## 4H-SiC with SiO$_{2}$ films on its polar faces, added N atom (bonded to 3 Si at 1.78 to 1.79 Å; 4.0 Å into the 4H-SiC from the interface at the Si face (0001) of 4H-SiC) at a C vacancy with 3 N in place of 3 Si beside it (charge +3; 3.7 Å into the 4H-SiC from the interface at the Si face (0001) of 4H-SiC) in a stack
HSE06 ΔSCF results
remark: atoms' shifts narrowly missed their lab check; one small model of the interface; includes a wider rearrangement of the stack; atoms move off their sites
core-level N 1s binding energy (from the valence band maximum of 4H-SiC, calibrated to one measured line): 396.82 eV